Calculated properties

formula  symmetry  functional  result
chromium germanium carbide (Cr2GeC)  No. 166  DFT-r2SCAN  n(Cr 3d) per atom summed over filled states 5.0; occupied Cr 3d band center relative to the Fermi level -2.82 eV; n(Ge 4s) per atom summed over filled states 1.5; occupied Ge 4s band center relative to the Fermi level -8.90 eV; n(Ge 4p) per atom summed over filled states 2.8; occupied Ge 4p band center relative to the Fermi level -3.64 eV
Au4Ca3Ga2In2  No. 164  DFT-r2SCAN  n(Au 5d) per atom summed over filled states 9.7; occupied Au 5d band center relative to the Fermi level -4.84 eV; n(In 5s) per atom summed over filled states 1.4; occupied In 5s band center relative to the Fermi level -5.27 eV; n(In 5p) per atom summed over filled states 2.2; occupied In 5p band center relative to the Fermi level -2.98 eV